First-principles data

an isolated system of one neutral selenium atom and one neutral bromine atom (lowest state identified, negative values mean the bromine end is negative) was studied in scalar-relativistic r2SCAN, where its dipole moment μ at an interatomic distance of 1.3 Å equals 1.21 D, its dipole moment μ at an interatomic distance of 1.4 Å equals 1.23 D, its dipole moment μ at an interatomic distance of 1.5 Å equals 1.22 D, its dipole moment μ at an interatomic distance of 1.6 Å equals 1.16 D, its dipole moment μ at an interatomic distance of 1.8 Å equals 0.92 D and its dipole moment μ at an interatomic distance of 2 Å equals 0.52 D.

Within ωB97X-D3(BJ), gaseous AlF2 is found to have a μ_tot of 1.82 D.

an isolated pair of neutral Mn and Hg atoms (lowest electronic state found, positive if the Hg end is positive) was studied in scalar-relativistic r2SCAN, where its dipole moment μ at an interatomic distance of 0.3 Å equals -2.02 D, its dipole moment μ at an interatomic distance of 0.35 Å equals 1.81 D, its dipole moment μ at an interatomic distance of 0.4 Å equals 2.72 D, its dipole moment μ at an interatomic distance of 0.45 Å equals 3.05 D, its dipole moment μ at an interatomic distance of 0.5 Å equals 2.15 D and its dipole moment μ at an interatomic distance of 0.6 Å equals -0.37 D.

an isolated system of one neutral arsenic atom and one neutral hafnium atom (lowest state identified, negative values mean the hafnium end is negative) was studied in scalar-relativistic r2SCAN, where its dipole moment μ at an interatomic distance of 0.8 Å equals 3.58 D, its dipole moment μ at an interatomic distance of 0.9 Å equals 0.60 D, its dipole moment μ at an interatomic distance of 1 Å equals 0.98 D, its dipole moment μ at an interatomic distance of 1.1 Å equals 1.27 D, its dipole moment μ at an interatomic distance of 1.2 Å equals 1.40 D and its dipole moment μ at an interatomic distance of 1.3 Å equals -0.90 D.

gaseous Pt(CH3)(cod)I (cod: 1,5-cyclooctadiene) was studied in ωB97X-D3(BJ), where its μ_tot equals 6.89 D.

an isolated system of one neutral magnesium atom and one neutral iridium atom (lowest state identified, negative values mean the iridium end is negative) was studied in scalar-relativistic r2SCAN, where its dipole moment μ at an interatomic distance of 1.2 Å equals 2.47 D, its dipole moment μ at an interatomic distance of 1.3 Å equals 0.15 D, its dipole moment μ at an interatomic distance of 1.4 Å equals -2.01 D, its dipole moment μ at an interatomic distance of 1.5 Å equals -2.48 D, its dipole moment μ at an interatomic distance of 1.6 Å equals -1.95 D and its dipole moment μ at an interatomic distance of 1.8 Å equals -2.82 D.

gaseous ScH2(OH) (name: dihydrido(hydroxo)scandium) was studied in ωB97M-V without VV10//ωB97X-D3(BJ), where its μ_tot equals 2.19 D.

an isolated system of one neutral hydrogen atom and one neutral iridium atom (lowest state identified, negative values mean the iridium end is negative) was studied in scalar-relativistic r2SCAN, where its dipole moment μ at an interatomic distance of 0.3 Å equals 0.07 D, its dipole moment μ at an interatomic distance of 0.35 Å equals 0.12 D, its dipole moment μ at an interatomic distance of 0.4 Å equals 0.15 D, its dipole moment μ at an interatomic distance of 0.45 Å equals 0.17 D, its dipole moment μ at an interatomic distance of 0.5 Å equals 0.19 D and its dipole moment μ at an interatomic distance of 0.6 Å equals 0.44 D.

Within scalar-relativistic r2SCAN, an isolated system of one neutral tin atom and one neutral tellurium atom (lowest state identified, negative values mean the tellurium end is negative) is found to have a dipole moment μ at an interatomic distance of 2.4 Å of -1.78 D.

Within scalar-relativistic r2SCAN, an isolated pair of neutral Ge and I atoms (lowest electronic state found, positive if the I end is positive) is found to have a dipole moment μ at an interatomic distance of 0.3 Å of -3.34 D, a dipole moment μ at an interatomic distance of 0.35 Å of -0.80 D, a dipole moment μ at an interatomic distance of 0.4 Å of -0.60 D, a dipole moment μ at an interatomic distance of 0.45 Å of -0.67 D, a dipole moment μ at an interatomic distance of 0.5 Å of -2.60 D and a dipole moment μ at an interatomic distance of 0.6 Å of -0.67 D.

Within PBE0-D3(BJ), gaseous [BMe2(OMe)]2 is found to have a molecular dipole of 0.00 D, a highest occupied molecular orbital (HOMO) energy of -7.14 eV, a calculated E_gap (HOMO-LUMO) of 6.89 eV, a ZPVE of 642.7 kJ mol⁻¹, a S⦵(298 K) of 465 J/(mol K) and a calculated harmonic wavenumber of the strongest IR absorption band of 1035 1/cm.

an isolated system of one neutral argon atom and one neutral niobium atom (lowest state identified, negative values mean the niobium end is negative) was studied in scalar-relativistic r2SCAN, where its dipole moment μ at an interatomic distance of 1.2 Å equals 0.35 D, its dipole moment μ at an interatomic distance of 1.3 Å equals 0.30 D, its dipole moment μ at an interatomic distance of 1.4 Å equals 0.06 D, its dipole moment μ at an interatomic distance of 1.5 Å equals -0.27 D, its dipole moment μ at an interatomic distance of 1.6 Å equals -0.59 D and its dipole moment μ at an interatomic distance of 1.8 Å equals -1.08 D.

an isolated system of one neutral potassium atom and one neutral ruthenium atom (lowest state identified, negative values mean the ruthenium end is negative) was studied in scalar-relativistic r2SCAN, where its dipole moment μ at an interatomic distance of 0.25 Å equals 0.64 D, its dipole moment μ at an interatomic distance of 0.3 Å equals -0.05 D, its dipole moment μ at an interatomic distance of 0.35 Å equals -0.95 D, its dipole moment μ at an interatomic distance of 0.4 Å equals -1.52 D, its dipole moment μ at an interatomic distance of 0.45 Å equals -2.01 D and its dipole moment μ at an interatomic distance of 0.5 Å equals -2.01 D.

gaseous Ta(NtBu)F (name: (tert-butylimido)fluorotantalum) was studied in ωB97M-V without VV10//ωB97X-D3(BJ) (remark: spin-contaminated), where its μ_tot equals 1.09 D.

gaseous RhI(CO)4 was studied in ωB97X-D3(BJ), where its μ_tot equals 3.51 D.

Within ωB97M-V without VV10//ωB97X-D3(BJ), gaseous Ir(CO)(N2) (name: carbonyl(dinitrogen)iridium) is found to have a μ_tot of 2.19 D.

Within ωB97M-V without VV10//ωB97X-D3(BJ), gaseous Zr(NH2)2 (name: diamidozirconium) (remark: a ground state's spin is unsure; spin-contaminated) is found to have a μ_tot of 0.67 D.

gaseous Zn(HCOO)Cl was studied in ωB97X-D3(BJ), where its μ_tot equals 2.56 D.

Within scalar-relativistic r2SCAN, an isolated system of one neutral zinc atom and one neutral xenon atom (lowest state identified, negative values mean the xenon end is negative) is found to have a dipole moment μ at an interatomic distance of 2.2 Å of 3.98 D, a dipole moment μ at an interatomic distance of 2.4 Å of 3.25 D, a dipole moment μ at an interatomic distance of 2.6 Å of 2.55 D, a dipole moment μ at an interatomic distance of 2.8 Å of 1.92 D, a dipole moment μ at an interatomic distance of 3 Å of 1.41 D and a dipole moment μ at an interatomic distance of 3.25 Å of 0.91 D.

gaseous AlMe2(NH2) (name: amidodimethylaluminium) was studied in ωB97M-V without VV10//ωB97X-D3(BJ), where its μ_tot equals 0.51 D.

Within scalar-relativistic r2SCAN, an isolated pair of neutral Br and Y atoms (lowest electronic state found, positive if the Y end is positive) is found to have a dipole moment μ at an interatomic distance of 1.3 Å of -1.05 D, a dipole moment μ at an interatomic distance of 1.4 Å of -0.13 D, a dipole moment μ at an interatomic distance of 1.5 Å of 0.26 D, a dipole moment μ at an interatomic distance of 1.6 Å of 0.70 D, a dipole moment μ at an interatomic distance of 1.8 Å of 0.95 D and a dipole moment μ at an interatomic distance of 2 Å of 1.02 D.

Within scalar-relativistic r2SCAN, an isolated pair of neutral Y and Tc atoms (lowest electronic state found, positive if the Tc end is positive) is found to have a dipole moment μ at an interatomic distance of 0.3 Å of -1.94 D, a dipole moment μ at an interatomic distance of 0.35 Å of 2.30 D, a dipole moment μ at an interatomic distance of 0.4 Å of 1.53 D, a dipole moment μ at an interatomic distance of 0.45 Å of 0.63 D, a dipole moment μ at an interatomic distance of 0.5 Å of 0.41 D and a dipole moment μ at an interatomic distance of 0.6 Å of 0.73 D.

an isolated pair of neutral Co and Y atoms (lowest electronic state found, positive if the Y end is positive) was studied in scalar-relativistic r2SCAN, where its dipole moment μ at an interatomic distance of 2 Å equals 3.09 D.

gaseous Ta(NtBu)Br (name: bromo(tert-butylimido)tantalum) was studied in ωB97M-V without VV10//ωB97X-D3(BJ) (remark: a ground state's spin is unsure; spin-contaminated), where its μ_tot equals 1.28 D.